First-principles data

Within DFT-r2SCAN, the AgMn3Cr8S16(0001) surface in R3m (Cr termination above Ag) is found to have an E_vac − EF of 3.38 eV.
the MnIr4(110) surface in I4/m (Ir termination above Ir and Ir) was studied in DFT-r2SCAN, where its E_vac − EF equals 4.87 eV.
The (001) surface of LaZn2AlGe in P4/nmm (ending in half a plane of Ge over La) was studied in DFT-r2SCAN, where its E_vac − EF equals 4.12 eV.
the dimolybdenum carbide(10-10) surface in P-31m (a half-occupied layer of Mo2C termination above Mo2C) was studied in DFT-r2SCAN, where its E_vac − EF equals 3.91 eV. As measured, Mo2C (phase not stated) has a work function of 4.74 eV.
Within DFT-r2SCAN, the Y6Co2Zn(011) surface in Immm (Y termination above Co) is found to have an E_vac − EF of 3.00 eV.
Within DFT-r2SCAN, the YCo3B2(0001) surface in P6/mmm (3 Co termination above YB2) is found to have an E_vac − EF of 4.58 eV.
Within DFT-r2SCAN, the ScHf3Si4(001) surface in Pm (Hf termination above Si, Si, Hf and Hf) is found to have an E_vac − EF of 2.81 eV.
Within DFT-r2SCAN, the NiTi4S8(100) surface in C2/m (S termination above S and NiTi2) is found to have an E_vac − EF of 5.31 eV.
Within DFT-r2SCAN, the Pt3Ga(110) surface in I4/mcm (a half-occupied layer of Pt termination above Pt) is found to have an E_vac − EF of 5.10 eV.
Within DFT-r2SCAN, the SrAu4Cd2(110) surface in I4/mmm (SrAu2 termination above Au) is found to have an E_vac − EF of 3.44 eV.
the monoclinic LaPt2Ge2(10-1) surface in P21/c (a half-occupied layer of Pt termination above Pt, LaGe, Ge, Ge, LaGe, Pt, 2 Pt and Pt) was studied in DFT-r2SCAN, where its E_vac − EF equals 4.11 eV.
the B2 MgAu(100) surface (Au termination above Mg) was studied in DFT-r2SCAN, where its E_vac − EF equals 4.68 eV.
The (110) surface of Zr2Au2In in P4/mbm (ending in half a plane of In over Zr) was studied in DFT-r2SCAN, where its E_vac − EF equals 4.14 eV.
the LaFe12B6(10-11) surface in R-3m (La termination above 2 Fe) was studied in DFT-r2SCAN, where its E_vac − EF equals 2.59 eV.
Within DFT-r2SCAN, the ditungsten carbide(100) surface in Pnnm (W termination above W) is found to have an E_vac − EF of 4.93 eV. When W2C (phase not stated) is measured, the work function is 4.58 eV (Richardson value, A = 190 A/cm2K2, thermionic emission).
The (100) surface of Ba6IrO2 in C2/c (ending in 2 Ba over Ba) was studied in r2SCAN+rVV10, where its E_vac − EF equals 2.44 eV.